With HSE06, we obtain for the (100) surface of W4Mo (space group I4/m) (10.6 Å film) a calculated band gap of 0.00 eV.
With HSE06, we obtain for CoLaGeN(100) surface (space group P4/nmm) (film thickness 3.8 Å) a calculated band gap of 0.00 eV.
Calculations on YNbO4 (space group P2/c) with LDA yield a calculated band gap of 3.29 eV. Experimentally, YNbO4 (C2/c) has a band gap of 4.1 eV.
Calculations on CuAgBaS2 (space group Cmme) with DD-RSH-CAM yield a calculated band gap of 2.53 eV.
Calculations on ordered Mg0.4Cd0.6Se0.4Te0.6 (space group Imm2) with GGA-PBEsol yield a calculated band gap of 1.02 eV.
With HSE06, we obtain for NbCaO3(11-20) surface (space group R3c) (film thickness 11.1 Å) a calculated band gap of 0.00 eV.
Calculations on InAgSeTe(11-20) surface (space group R3m) (film thickness 6.7 Å) with HSE06 yield a calculated band gap of 1.16 eV.
Calculations on the (010) surface of HfW3C4 (space group C2/m) (7.8 Å film) with HSEsol+SOC yield a calculated band gap of 0.00 eV.
Calculations on Sr3NaSb2H(100) surface (space group Immm) (film thickness 9.4 Å) with HISS yield a calculated band gap of 0.54 eV.
With GGA-PBEsol, we obtain for the (010) surface of Ni3AgSn3 (space group Cm) (6.1 Å film) a calculated band gap of 0.00 eV.
Calculations on a (10-11) thin film of Al2Ni2Co (roughly 9 angstroms thick, using the ordered phase's crystallographic axes) with HSE06 yield a calculated band gap of 0.00 eV.
With GGA-PBEsol, we obtain for InZn3Ca2(010) surface (space group Cm) (film thickness 6.8 Å) a calculated band gap of 0.00 eV.
Calculations on EuCa6 (space group R-3) with HSE06 yield a calculated band gap of 0.00 eV.
Calculations on PdCsCl3(010) surface (space group Ibam) (film thickness 13.6 Å) with HSE06 yield a calculated band gap of 3.25 eV.
With HSE06, we obtain for ordered Hf0.5Ti1.5CAs(11-20) surface (space group P3m1) (film thickness 4.8 Å) a calculated band gap of 0.00 eV.
With HSE06, we obtain for TlCsF2(010) surface (space group C2/m) (film thickness 8.3 Å) a calculated band gap of 4.85 eV.
With GLLB-SC, we obtain for TiSiC2 (space group P3m1) a calculated band gap of 2.10 eV.
Calculations on the (100) surface of Ga4GeSb2Te (space group I-42m) (6.0 Å film) with HSE06 yield a calculated band gap of 0.69 eV.
Calculations on the (100) surface of Al2BAs3 (space group I-4m2) (5.6 Å film) with N12-SX yield a calculated band gap of 0.00 eV.
Calculations on the (110) surface of Sc2CrF8 (space group C2/m) (15.3 Å film) with r2SCAN+rVV10 yield a calculated band gap of 1.21 eV.
With HISS, we obtain for a (110) thin film of distrontium divanadate (Sr2V2O7) (approximately 12 Å thick, indexed in the ordered unit cell, with S on the outermost O sites) a calculated band gap of 3.99 eV.
With HSE06, we obtain for Mn2Te3 (space group P63/mcm) a calculated band gap of 0.00 eV.
Calculations on Ga2MgSiN4(100) surface (space group I-42m) (film thickness 6.8 Å) with GGA-PBEsol yield a calculated band gap of 0.00 eV.
Calculations on LaLuTa2N4O2 (space group Fmm2) with RS-DDH yield a calculated band gap of 1.70 eV.
With PBEsol+DMFT, we obtain for Cu2NiCo2 (space group I4mm) a calculated band gap of 0.00 eV.
Calculations on Lu2Ba3O6 (space group I4/mmm) with r²SCAN yield a calculated band gap of 2.76 eV.
With r²SCAN, we obtain for the (10-10) surface of Ni2Cu7 (space group P-31m) (7.5 Å film) a calculated band gap of 0.00 eV.
Calculations on Ag3TeSe3F (space group R3m) with HSE06 yield a calculated band gap of 1.60 eV.
With HSEsol, we obtain for the (100) surface of MgIr8 (space group I4/mmm) (8.2 Å film) a calculated band gap of 0.00 eV.
With r²SCAN, we obtain for Zn2NiFe (space group P4/mmm) a calculated band gap of 0.00 eV.
With HISS, we obtain for ZnCr4C2P(11-20) surface (space group P-6m2) (film thickness 5.7 Å) a calculated band gap of 0.00 eV.
Calculations on PtRh4Ti5(110) surface (space group P4/mmm) (film thickness 8.2 Å) with r²SCAN yield a calculated band gap of 0.00 eV.